Simulation summary

bare Cu(111), reaction [C2H3O2]* + HfI4 → I* + [C2H3O2]HfI3* at a full inhibitor layer of acetic acid (bound by AcOH → C2H3O2* + ½ H2; 6.7 per nm²), less one molecule per cell,, 1.48 nm² cell, gas at 10 Pa; transition-state theory on rev-vdW-DF2//r2SCAN+rVV10 (remark: not checked against measurements; from a constrained structure, not a true saddle; the top may be a constrained point on the way into the layer; with estimated vibrations); log10 of net reaction events per site per second at 150 °C, disregarding competing reactions: -4.9; log10 of net reaction events per site per second at 250 °C, disregarding competing reactions: -4.2; log10 of net reaction events per site per second at 350 °C, disregarding competing reactions: -3.6
clean TiN(100) surface, reaction [C9H15N2]* + Ru(tmm)(CO)3 → [C9H15N2]Ru(tmm)(CO)2* + CO (Ru(tmm)(CO)3 = tricarbonyl(trimethylenemethane)ruthenium) at a full inhibitor layer of 1,3-diisopropylimidazol-2-ylidene (bound by IiPr → C9H15N2* + ½ H2; 1.7 per nm²), less one molecule per cell,, cell footprint 1.78 nm², gas pressure set to 10 Pa; transition-state theory on rev-vdW-DF2//r2SCAN+rVV10 (remark: not checked against measurements; a lower path may exist; an upper limit; from a constrained structure, not a true saddle; other bonds change too; the final products' energy is unknown; the true top may be higher; with estimated vibrations); log10 of net reaction events per site per second at 150 °C, disregarding competing reactions: -25.9; log10 of net reaction events per site per second at 250 °C, disregarding competing reactions: -21.5; log10 of net reaction events per site per second at 350 °C, disregarding competing reactions: -18.4
amorphous HfO2 with 6.7 OH per nm², reaction Hf(NMe2)4 → HfC8H24N4(H)* (in which the surface's O-H bond parts, with what it took from the surface in brackets; Hf(NMe2)4 = tetrakis(dimethylamido)hafnium) at a full inhibitor layer of 1,2-ethanedithiol (bound by ethanedithiol + OH* → C2H5S2* + H2O; 3.3 per nm²), less one molecule per cell,, 1.19 nm² cell, gas at 10 Pa; transition-state theory on r2SCAN+rVV10 (remark: not checked against measurements; from a constrained structure, not a true saddle; one patch of a glass that a learned potential made; the product can fall back, so it assumes a further step that takes 1 s; with estimated vibrations); log10 of net reaction events per site per second at 150 °C, disregarding competing reactions: -2.2; log10 of net reaction events per site per second at 250 °C, disregarding competing reactions: -5.7; log10 of net reaction events per site per second at 350 °C, disregarding competing reactions: -8.2
bare tungsten(110), reaction [C4H9S]* + WCl5 → Cl* + [C4H9S]WCl4 at a full inhibitor layer of butanethiol (bound by BuSH → C4H9S* + ½ H2; 6.1 per nm²), cell footprint 1.48 nm², gas pressure set to 10 Pa; transition-state theory on optB88-vdW//r2SCAN+rVV10 (remark: not checked against measurements; a higher saddle may lie on the way; an inhibitor lifts off the surface, over an unknown barrier; from a constrained structure, not a true saddle; includes a rearrangement of the surface; the adsorbed precursor is ionized, so this holds only at about one per cell; the separated products may be too high; the top may be a constrained point on the way into the layer; with estimated vibrations); log10 of net reaction events per site per second at 250 °C, disregarding competing reactions: -16.2; log10 of net reaction events per site per second at 400 °C, disregarding competing reactions: -12.7; log10 of net reaction events per site per second at 550 °C, disregarding competing reactions: -10.5
bare cobalt(0001), reaction CoCp2 → Co(C5H5)* + C5H5* (CoCp2 = bis(cyclopentadienyl)cobalt) at a full inhibitor layer of acetic acid (bound by AcOH → C2H3O2* + ½ H2; 6.8 per nm²), less one molecule per cell,, cell footprint 1.47 nm², gas pressure set to 10 Pa; transition-state theory on r2SCAN+rVV10 (remark: not checked against measurements; a structure isn't fully relaxed; from a constrained structure, not a true saddle; its electronic state is in doubt; the final products' energy is unknown; the inhibitors move aside, over an unknown barrier; with estimated vibrations); log10 of net reaction events per site per second at 150 °C, disregarding competing reactions: -42.9; log10 of net reaction events per site per second at 250 °C, disregarding competing reactions: -35.0; log10 of net reaction events per site per second at 350 °C, disregarding competing reactions: -29.5
amorphous SiO2 with 4.1 OH per nm², reaction O-H* + Mn(iPr-amd)2 → O-Mn(iPr-amd)* + HiPr-amd (Mn(iPr-amd)2 = bis(N,N'-diisopropylacetamidinato)manganese), 1.45 nm² cell, gas at 10 Pa; transition-state theory on ωB97M-V//r2SCAN+rVV10 (remark: r2SCAN+rVV10 missed its lab check on sticking probabilities; an upper limit; no saddle was found; one patch of a glass that a learned potential made; the slab has a lower form); log10 of net reaction events per site per second at 150 °C, disregarding competing reactions: 4.1; log10 of net reaction events per site per second at 250 °C, disregarding competing reactions: 4.1; log10 of net reaction events per site per second at 350 °C, disregarding competing reactions: 4.1; log10 of net reaction events per site per second at 450 °C, disregarding competing reactions: 4.0
(2×1)-reconstructed Si(100) with each dimer capped by one OH and one H (OH groups all on the same side of the row), reaction Ru(tmm)(CO)3 → Ru(tmm)(CO)2* + CO (Ru(tmm)(CO)3 = tricarbonyl(trimethylenemethane)ruthenium), cell footprint 1.18 nm², gas pressure set to 10 Pa; transition-state theory on ωB97M-V//r2SCAN+rVV10 (remark: r2SCAN+rVV10 missed its lab check on sticking probabilities); log10 of net reaction events per site per second at 150 °C, disregarding competing reactions: -14.1; log10 of net reaction events per site per second at 250 °C, disregarding competing reactions: -11.5; log10 of net reaction events per site per second at 350 °C, disregarding competing reactions: -9.7; log10 of net reaction events per site per second at 450 °C, disregarding competing reactions: -8.4
amorphous MoO3 with 4.1 OH per nm² (a model of molybdenum's native oxide), carrying the product of O-H* + Ru(dmpd)2 → O-Ru(dmpd)* + Hdmpd, reaction Ru(dmpd)* + H2 → RuH(dmpd)* + H* (with that H on an atom that held the fragment), cell footprint 1.46 nm², gas pressure set to 10 Pa; transition-state theory on optB88-vdW//r2SCAN+rVV10 (remark: not checked against measurements; from a constrained structure, not a true saddle; its electronic state is in doubt; one patch of a glass that a learned potential made; the precursor's own reaction is doubtful; the product can fall back, so it assumes a further step that takes 1 s; with estimated vibrations); log10 of net reaction events per site per second at 150 °C, disregarding competing reactions: -9.3; log10 of net reaction events per site per second at 250 °C, disregarding competing reactions: -9.0; log10 of net reaction events per site per second at 350 °C, disregarding competing reactions: -9.3; log10 of net reaction events per site per second at 450 °C, disregarding competing reactions: -9.5
H-terminated Ge(100)-(2×1), one H per surface dimer atom, reaction Ge-H* + AsH3 → Ge-AsH2* + H2, cell footprint 1.28 nm², gas pressure set to 10 Pa; transition-state theory on HSE06-D3(BJ)//r2SCAN+rVV10 (remark: r2SCAN+rVV10 missed its lab check on sticking probabilities; a lower path may exist); log10 of net reaction events per site per second at 150 °C, disregarding competing reactions: -17.6; log10 of net reaction events per site per second at 250 °C, disregarding competing reactions: -13.9; log10 of net reaction events per site per second at 350 °C, disregarding competing reactions: -11.3; log10 of net reaction events per site per second at 450 °C, disregarding competing reactions: -9.4
bare molybdenum(110), reaction Mo(CO)6 → Mo(CO)5* + CO* at a full inhibitor layer of C6H6 (bound by C6H6 → C6H5* + ½ H2; 2.6 per nm²), cell footprint 1.54 nm², gas pressure set to 10 Pa; transition-state theory on r2SCAN+rVV10 (remark: not checked against measurements; from a constrained structure, not a true saddle; the inhibitors move aside, over an unknown barrier; the rate leaves out the wait in a deeper state, so may be far too fast; the top is only an upper limit; the top may be a constrained point on the way into the layer; with estimated vibrations); log10 of net reaction events per site per second at 150 °C, disregarding competing reactions: -5.5; log10 of net reaction events per site per second at 250 °C, disregarding competing reactions: -5.0; log10 of net reaction events per site per second at 350 °C, disregarding competing reactions: -4.7
bare ruthenium(0001), reaction HfCp2Me2 → Hf(C5H5)Me2* + C5H5* (HfCp2Me2 = bis(cyclopentadienyl)dimethylhafnium) at a full inhibitor layer of acetic acid (bound by AcOH → C2H3O2* + ½ H2; 7.6 per nm²), less one molecule per cell,, cell footprint 1.57 nm², gas pressure set to 10 Pa; transition-state theory on optB88-vdW//r2SCAN+rVV10 (remark: not checked against measurements; a surface atom is drawn up, over an unknown barrier; from a constrained structure, not a true saddle; its electronic state is in doubt; the final products' energy is unknown; with estimated vibrations); log10 of net reaction events per site per second at 150 °C, disregarding competing reactions: -65.7; log10 of net reaction events per site per second at 250 °C, disregarding competing reactions: -53.8; log10 of net reaction events per site per second at 350 °C, disregarding competing reactions: -45.7
amorphous Si3N4 with 4.3 F and 4.3 NH per nm², reaction Hf(OtBu)4 → Hf(OtBu)3* + OtBu* (opening one of the surface's Si-N bonds; Hf(OtBu)4 = tetrakis(tert-butoxo)hafnium), 1.16 nm² cell, gas at 10 Pa; transition-state theory on r2SCAN+rVV10 (remark: this method missed its lab check on sticking probabilities; a higher saddle may lie on the way; crowded by its periodic images; its edge-sharing tetrahedra may be unusually reactive; one patch of a glass that a learned potential made; the product can fall back, so it assumes a further step that takes 1 s; the slab has a lower form; with estimated vibrations); log10 of net reaction events per site per second at 150 °C, disregarding competing reactions: -6.6; log10 of net reaction events per site per second at 250 °C, disregarding competing reactions: -8.9; log10 of net reaction events per site per second at 350 °C, disregarding competing reactions: -10.4; log10 of net reaction events per site per second at 450 °C, disregarding competing reactions: -11.6